Task: estimate the LDA on r2SCAN+rVV10 geometries result for a free-standing (011) slab of polar orthorhombic (Pca21) Hf0.5Zr0.5O2 with 8 cation layers (polar axis c, Hf and Zr in alternate planes, with 1 × (O replaced by N on the positive face and H⁺ added on the negative face) per 37 Å² cell) (remark: not checked against measurements).
Answer: surface energy (mean of both faces, relative to the crystal and free NH3 and H2O at 0 K) 1.95 J/m^2, relative energy ΔE with the bulk m-phase (P21/c) and isolated NH3 and H2O at 0 K as reference states 613.8 meV per cation and polymorph energy of the bulk from which the slab was cut, measured from the monoclinic (P21/c) bulk 43.3 meV per cation

Task: estimate the r2SCAN+rVV10 result for a slab model of the monoclinic ZrO2 (011) surface (P21/c, free-standing, 16 cation layers) (clean surface) (remark: not checked against measurements).
Answer: surface energy (mean of both faces) 1.80 J/m^2, excess energy over the monoclinic bulk crystal (space group P21/c) 266.6 meV per cation and unsigned vacuum potential jump ΔV_vac between opposite faces 0.00 eV

Task: estimate the rev-vdW-DF2 result for the cubic cobalt silicide CoSi(201) surface [No. 198] (outer planes as cut: Co/Co/Si/Si at depths of 0.0/0.2/0.3/0.6 Å) (remark: not checked against measurements).
Answer: surface energy 2.80 J/m^2

Q: What does one-shot HSE06 on r2SCAN+rVV10 orbitals and geometries give for a free-standing (010) slab of polar orthorhombic (Pca21) HfO2 with 8 cation layers (polar direction c, at the film's own equilibrium in-plane lattice, areas of the bulk-truncated cell, no surface passivation) (remark: not checked against measurements)?
A: The surface energy (mean of both faces) is 1.92 J/m^2, the excess energy over the monoclinic bulk crystal (space group P21/c) is 465.6 meV per cation and the polymorph energy of the bulk from which the slab was cut, measured from the monoclinic (P21/c) bulk is 71.9 meV per cation.

Q: What does HSE06 on r2SCAN+rVV10 geometries give for an isolated TiO2(112) slab of 6 cation layers cleaved from bulk anatase (I41/amd) (1 HCl adsorbed on each surface per 29 Å² cell) (remark: not checked against measurements)?
A: The surface energy (mean of both faces, relative to the crystal and free HCl at 0 K) is 0.32 J/m^2 and the adsorption energy per HCl relative to the bare film (negative if favorable) is -1.003 eV.

Q: What does HSE06 on r2SCAN+rVV10 geometries give for an unsupported (0001) nanosheet of 3 cation layers taken from the wurtzite polymorph of AlN (P6_3mc) (2×2 lateral cell of 33 Å², positive face decorated with OH⁻ and negative face with H⁺, 3 per face per cell) (remark: not checked against measurements)?
A: The surface energy (mean of both faces, relative to the crystal and free H2O at 0 K) is -0.07 J/m^2 and the energy above the bulk hexagonal wurtzite phase (P63mc) plus free H2O at 0 K is -24.1 meV per cation.

Q: What does PBEsol on r2SCAN+rVV10 geometries give for a free-standing (01-12) film of 8 cation layers cut from α (corundum, R-3c) Al2O3 (indexed on a 4.8 × 4.8 × 13.0 Å cell, with 2 HF taken up on each face per 24 Å² cell) (remark: not checked against measurements)?
A: The surface energy (mean of both faces, relative to the crystal and free HF at 0 K) is -0.78 J/m^2, the E_rel (refs. bulk R-3c α phase and free HF, 0 K) is -148.1 meV per cation and the adsorption energy per HF relative to the bare film (negative if favorable) is -1.984 eV.

Task: estimate the LDA on r2SCAN+rVV10 geometries result for an unsupported (0001) nanosheet of 10 cation layers taken from the wurtzite polymorph of GaN (P6_3mc) (2×2 lateral cell of 35 Å², positive face decorated with OH⁻ and negative face with H⁺, 3 per face per cell) (remark: not checked against measurements).
Answer: surface energy (mean of both faces, relative to the crystal and free H2O at 0 K) 0.12 J/m^2, energy above the bulk hexagonal wurtzite phase (P63mc) plus free H2O at 0 K 13.3 meV per cation and energy of reaction of the pristine film with H2O, per charge pair formed on its faces (negative if exothermic) -4.616 eV